Simulation summary

According to DFT-r2SCAN, the (103) facet of Ba1 Mg1 Ni2 [Pmma, orthorhombic] (remark: perhaps lowered by a distortion) has a surface energy of 0.45 J/m2.